Q: What does RPBE-D3//r2SCAN+rVV10 give for benzotriazole adsorbed on fluorinated monoclinic HfO2(-111), with 18.3 F per nm² (molecular adsorption, coverage 0.76 nm⁻²) (remark: not checked against measurements; the surface is metastable, as it has a lower form; a bond of the surface opens)?
A: The adsorption energy (negative if bound) is -0.90 eV.

Q: What does B2GP-PLYP-D3(BJ)//ωB97X-D3(BJ) give for the gas-phase ion-pair formation e⁻ + SiH2Cl2 → SiH2Cl⁺ + Cl⁻ + e⁻ (remark: not checked against measurements)?
A: The thermochemical threshold energy at 0 K is 8.96 eV.

Task: estimate the DFT (PBEsol) result for the band of the torsion of SiH2 bonded to Si (mixed with the rock of SiH2 bonded to Ge and Si; Ge-Si stretch of SiH2 bonded to Ge and Si; the higher in wavenumber of 2 such; one mode per cell) at the reacting site after the step Si2H6(g) → Si2H5* + H* (at the two atoms of one dimer (bare Si and bare Ge)) on bare Si(001) slab with the (2×1) reconstruction (supercell cross-section 2.4 nm²) (remark: not checked against measurements; the product may have lower forms).
Answer: infrared intensity (per cell, field normal to the surface) 0.2 km/mol

Task: estimate the r2SCAN meta-GGA result for phosphorus substituting for silicon at the Σ5 (310)[001] symmetric tilt grain boundary in fluorite NiSi2 (one Si atom replaced by solute per 0.92 nm² of GB, 1.1 Å from the boundary plane) (remark: not checked against measurements).
Answer: segregation energy from a substitutional site in bulk NiSi2 (negative if bound) -0.51 eV

Task: estimate the HSE06 on r2SCAN geometries result for P42/mnm SnO2 with [Ce_Sn] = 1.7×10²¹ cm⁻³ (6.25% of Sn sites) (neutral dopants on a regular lattice, r2SCAN cell of the dopant-free crystal, SOC off) (remark: not checked against measurements).
Answer: shift of the valence band edge on doping (aligned at the host's cores) -0.007 eV, spectral weight kept by the valence band edge 98 %, share of the valence band edge on Ce 0.0 %, shift of the conduction band edge on doping (aligned at the host's cores) 0.370 eV, spectral weight kept by the conduction band edge 86 % and share of the conduction band edge on Ce 0.5 %

Q: What does r2SCAN+rVV10 give for AlN (wurtzite), Lu content 8.33% of cation sites ((0001) thin film under +2% biaxial strain, one quasirandom Al44Lu4N48 supercell)?
A: The volume per cation site is 22.15 Å³, the c/a ratio is 1.533, the mean internal parameter u is 0.3910 and the mean in-plane stress (positive if tensile) is 7.9 GPa.

Task: estimate the transition-state theory on optB88-vdW//r2SCAN+rVV10 result for the reaction Mo(CO)6 → Mo(CO)5* + CO* at a full inhibitor layer of 1,2,4-triazole (bound by triazole → C2H3N3*; 2.7 per nm²), less one molecule per cell, on bare W(110) (1.48 nm² cell, gas at 10 Pa) (remark: not checked against measurements; an unconfirmed saddle; the product can fall back, so it assumes a further step that takes 1 s; with estimated vibrations).
Answer: log10 of the net rate per site in s⁻¹, ignoring competing reactions (150 °C) -7.1, log10 of the net rate per site in s⁻¹, ignoring competing reactions (250 °C) -5.8 and log10 of the net rate per site in s⁻¹, ignoring competing reactions (350 °C) -4.9

Q: What does HSE06 hybrid DFT give for a-HfO2/a-In2O3 interface with a nearby oxygen vacancy (interface 2, depth 0.5 Å into a-In2O3, CN(Hf) = 1, CN(In) = 2) (remark: one site in one model; one charge is only metastable; the glass itself may hold the carrier; a nearby site is lower; a lower state of another sort isn't counted; not converged with the cell's size; a lower structure may be missing; this method missed its lab check)?
A: The transition level above valence band of amorphous In2O3 (+2/0) is 2.82 eV, the transition level below conduction band of amorphous In2O3 (+2/0) is -0.79 eV, the transition level above valence band of amorphous HfO2 (+2/0) is 2.83 eV and the transition level below conduction band of amorphous HfO2 (+2/0) is 2.72 eV.

Task: estimate the scalar-relativistic ωB97M-V result for an isolated system of one neutral boron atom and one neutral tantalum atom (ΔE = E_pair − ΣE_atom, lowest electronic state identified) (remark: not checked against measurements).
Answer: interaction energy (0.45 Å apart) 781.8 eV, interaction energy (0.5 Å apart) 569.1 eV and interaction energy (0.6 Å apart) 319.3 eV

Task: estimate the DFT (PBEsol) result for wurtzite AlN with B on 4.17% of the cation sites ((0001) film at -3% biaxial strain, one quasi-random Al46B2N48 cell, single domain) (remark: the same calculation in r2SCAN+rVV10 missed its lab check).
Answer: piezoelectric constant d33,f of a clamped film (along its normal) 2.26 pm/V

Task: estimate the optB88-vdW//rev-vdW-DF2 result for a layer of surface-bound CH3O on (131)-oriented C54-TiSi2 with silicon–titanium termination (unit cell with a < b < c) (cell cross-section 1.11 nm^2) (remark: not checked against measurements; at best metastable in rev-vdW-DF2).
Answer: mean formation energy per adsorbate (11.8 per nm², against CH4(g), H2O(g) and H2(g)) 0.42 eV

Task: estimate the binary-encounter-Bethe (BEB) theory on Hartree-Fock orbitals with an ωB97M-V threshold result for gaseous ReOF5 (name: pentafluorooxorhenium) (remark: not checked against measurements; Hartree-Fock's electronic state may differ from DFT's).
Answer: total electron-impact ionization cross section at 200 eV 8.46 Å², total electron-impact ionization cross section at 500 eV 5.76 Å² and total electron-impact ionization cross section at 1000 eV 3.72 Å²

Task: estimate the r2SCAN meta-GGA result for the (F_O + F_O) complex in quartz (SiO2) (space group P3221) (net charge 0 e) (remark: such values missed their lab check).
Answer: initial-state O 1s binding-energy shift from the perfect crystal (one atom 3.9 Å from the defect's centre, the higher in value of 2 sorts there) 0.00 eV, initial-state O 1s binding-energy shift from the perfect crystal (one atom 4.0 Å from the defect's centre) 0.20 eV, initial-state O 1s binding-energy shift from the perfect crystal (one atom 4.2 Å from the defect's centre) 0.07 eV and initial-state O 1s binding-energy shift from the perfect crystal (one atom 4.3 Å from the defect's centre) -0.12 eV

Task: estimate the r2SCAN on r2SCAN+rVV10 geometries result for the reaction Si-O + NH3 → Si-NH2 + H-O of one molecule with one Si-O bond in a-SiOCN containing 11 at.% H (Si40O40N18C10H14 cell) (local geometry of one site picked for low-energy transition and final states: 1.65 Å bond from the attacked Si (2 O and 2 N ligands) to the leaving O (bound to 2 Si, 134° apart)) (remark: barely checked against measurements; the glass is a bond-switching model; probably about 0.2 eV too low, to judge by coupled cluster on molecules).
Answer: transition-state energy (relative to the free gas and the empty glass) 0.52 eV and activation barrier (from the molecule's lowest state beside the bond) 0.95 eV

Task: estimate the B3LYP-D4/C-PCM result for the second intermediate (INT2) in Si-N bond cleavage by HF2⁻(aq) in silicon nitride represented by the cluster Si(NH2)3-NHSi(OH)3 (3 further explicit waters, etchant at 1 mol/L, associative path; at this point: adduct).
Answer: Si-N distance (bond to the leaving group) 1.863 Å, Si-F distance (new bond) 1.703 Å and angle between the new bond and the bond to the leaving group 89 degrees

Task: estimate the r2SCAN+rVV10 result for an unsupported (101) nanosheet comprising 8 cationic layers of orthorhombic Pca21-ZrO2 (polar direction c, 37 Å² surface cell with 1 H⁺ attached to the negative face and 1 OH⁻ to the positive face) (remark: not checked against measurements).
Answer: mean bond length of O bound to 2 cations (at the polarization's negative face) 1.98 Å, mean Bader charge of O bound to 2 cations (at the polarization's negative face) -1.25 e, mean bond length of O bound to 3 cations (at the polarization's negative face) 2.16 Å, mean Bader charge of O bound to 3 cations (at the polarization's negative face) -1.32 e, mean bond length of OH bound to 2 cations (at the polarization's negative face) 2.24 Å and mean Bader charge of OH bound to 2 cations (at the polarization's negative face) -0.72 e